DFT results

## MgGeN<sub>2</sub> (P3m1, trigonal), Ge<sub>Mg</sub><sup>0</sup> defect, supercell size: 36 atoms
PBE results
remark: doubtful
net magnetic moment of the simulation cell (spin only): 0.245 Bohr magnetons
maximum site-projected spin moment: 0.022 Bohr magnetons

## AuBe5-type ZrNi<sub>5</sub> (F-43m, cubic), Mo<sub>Zr</sub> defect, 1 of 4 replaced
PBE results
remark: doubtful
net magnetic moment of the simulation cell (spin only): 0.004 Bohr magnetons

## TiSe<sub>2</sub>O<sub>6</sub> (P2<sub>1</sub>/c, monoclinic), Sb<sub>Ti</sub> defect, 1 of 4 replaced
PBE results
net magnetic moment of the simulation cell (spin only): 1 Bohr magnetons
maximum site-projected spin moment: 0.137 Bohr magnetons

## Al<sub>2</sub>PAs (R3m, rhombohedral), V<sub>P</sub><sup>0</sup> defect, supercell size: 52 atoms
PBEsol results
net magnetic moment of the simulation cell (spin only): 0.998 Bohr magnetons
maximum site-projected spin moment: 0.046 Bohr magnetons

## HCdOCl (P6<sub>3</sub>mc, hexagonal), Ag<sub>Cd</sub> defect, 1 of 8 replaced
r2SCAN results
net magnetic moment of the simulation cell (spin only): 1 Bohr magnetons
maximum site-projected spin moment: 0.415 Bohr magnetons

## Mg<sub>4</sub>GeSiO<sub>8</sub> (P3m1, trigonal), Ag<sub>Mg</sub> defect (site 2 of 2), 25% Ag substitution
r2SCAN results
net magnetic moment of the simulation cell (spin only): 1 Bohr magnetons
maximum site-projected spin moment: 0.461 Bohr magnetons

## InAlP<sub>2</sub> (indium aluminum phosphide) (P3m1, trigonal), Pb<sub>Al</sub> defect, 1 of 9 replaced
LDA results
remark: doubtful
net magnetic moment of the simulation cell (spin only): 0.239 Bohr magnetons
maximum site-projected spin moment: 0.037 Bohr magnetons

## CuAu-ordered InAlAs2 (P-4m2), neutral As interstitial, 32-atom cell
HSE03 results
net magnetic moment of the simulation cell (spin only): 1 Bohr magnetons
maximum site-projected spin moment: 0.142 Bohr magnetons

## SiGe (Cm, monoclinic), V<sub>Si</sub><sup>0</sup> defect (site 3 of 5), supercell size: 30 atoms
PBEsol results
remark: doubtful
net magnetic moment of the simulation cell (spin only): 0.369 Bohr magnetons
maximum site-projected spin moment: 0.047 Bohr magnetons

## LaBi<sub>2</sub>FeO<sub>6</sub> (lanthanum bismuth iron oxide) (R3, rhombohedral), Fe<sub>Bi</sub><sup>0</sup> defect (site 1 of 2), supercell size: 30 atoms
PBEsol results
net magnetic moment of the simulation cell (spin only): 20 Bohr magnetons
maximum site-projected spin moment: 3.941 Bohr magnetons

## Sc<sub>2</sub>GaAlO<sub>6</sub> (scandium gallium aluminum oxide) (R3, rhombohedral), V<sub>Al</sub><sup>0</sup> defect, supercell size: 40 atoms
vdW-DF-C09 results
net magnetic moment of the simulation cell (spin only): 3 Bohr magnetons
maximum site-projected spin moment: 0.520 Bohr magnetons

## LiZnPS<sub>4</sub> (I-4, tetragonal), Zn<sub>P</sub><sup>0</sup> defect, supercell size: 35 atoms
LDA results
remark: doubtful: the moment doesn't fit the electron count, so bands are partly filled on this k-mesh
net magnetic moment of the simulation cell (spin only): 2.587 Bohr magnetons
maximum site-projected spin moment: 0.403 Bohr magnetons

## TiSiO<sub>4</sub> (Pmn2<sub>1</sub>, orthorhombic), As<sub>O</sub> defect (next to 1 Si and 2 Ti), 12.5% As substitution
SCAN results
net magnetic moment of the simulation cell (spin only): 1.034 Bohr magnetons
maximum site-projected spin moment: 0.299 Bohr magnetons

## LaZnPO (P4/nmm, tetragonal), Al<sub>Zn</sub> defect, biaxially strained by -2.4% in the ordered crystal's own (001) plane, 1 out of 8
PW91 results
remark: doubtful
net magnetic moment of the simulation cell (spin only): 0.006 Bohr magnetons
maximum site-projected spin moment: 0.001 Bohr magnetons

## rutile SnO<sub>2</sub> (P4<sub>2</sub>/mnm, tetragonal), P<sub>O</sub> defect, 1 of 16 replaced
PBEsol results
net magnetic moment of the simulation cell (spin only): 0.926 Bohr magnetons
maximum site-projected spin moment: 0.381 Bohr magnetons

## Sr2ZrSnO6 (I4/m), N substituting for O (6-fold site), 16.7% N
PBEsol results
net magnetic moment of the simulation cell (spin only): 1 Bohr magnetons
maximum site-projected spin moment: 0.499 Bohr magnetons

## In<sub>2</sub>GaAlAs<sub>4</sub> (indium gallium aluminum arsenide) (R3m, rhombohedral), V<sub>As</sub><sup>0</sup> defect (next to 1 Ga and 3 In), supercell size: 32 atoms
LDA results
remark: doubtful
net magnetic moment of the simulation cell (spin only): 0.249 Bohr magnetons
maximum site-projected spin moment: 0.048 Bohr magnetons

## GaAl<sub>2</sub>P<sub>2</sub>As (P3m1, trigonal), Pb<sub>Al</sub> defect (next to 3 As and 1 P), 1 of 8 replaced
HSE06 results
remark: doubtful
net magnetic moment of the simulation cell (spin only): 0.500 Bohr magnetons
maximum site-projected spin moment: 0.013 Bohr magnetons

## Al<sub>3</sub>As<sub>2</sub>Sb (P3m1, trigonal), Ge<sub>Sb</sub> defect, 1 of 4 replaced
PBE results
remark: doubtful: the moment doesn't fit the electron count, so bands are partly filled on this k-mesh
net magnetic moment of the simulation cell (spin only): 0.512 Bohr magnetons
maximum site-projected spin moment: 0.039 Bohr magnetons

## GeSiN2O (P21), B substituting for Si, 16.7% B
LDA results
net magnetic moment of the simulation cell (spin only): 0.998 Bohr magnetons
maximum site-projected spin moment: 0.316 Bohr magnetons

## c-BP, Ge<sub>P</sub> defect, 1 of 27 replaced
PBE results
remark: doubtful: the moment doesn't fit the electron count, so bands are partly filled on this k-mesh
net magnetic moment of the simulation cell (spin only): 0.690 Bohr magnetons
maximum site-projected spin moment: 0.059 Bohr magnetons

## Ga2TeSe (P63mc), P substituting for Se, 1 in 8
revPBE+D3(BJ) results
remark: doubtful: the moment doesn't fit the electron count, so bands are partly filled on this k-mesh
net magnetic moment of the simulation cell (spin only): 0.555 Bohr magnetons
maximum site-projected spin moment: 0.042 Bohr magnetons

## ZrGe<sub>2</sub>Si<sub>3</sub>N<sub>8</sub> (Pm, monoclinic), V<sub>N</sub><sup>0</sup> defect (site 8 of 8), supercell size: 42 atoms
LDA results
remark: doubtful: the moment doesn't fit the electron count, so bands are partly filled on this k-mesh
net magnetic moment of the simulation cell (spin only): 0.667 Bohr magnetons
maximum site-projected spin moment: 0.171 Bohr magnetons

## K<sub>2</sub>MoO<sub>4</sub> (potassium molybdenum oxide) (Fd-3m, cubic), V<sub>Mo</sub><sup>0</sup> defect, supercell size: 28 atoms
PBEsol results
net magnetic moment of the simulation cell (spin only): 6.001 Bohr magnetons
maximum site-projected spin moment: 1.213 Bohr magnetons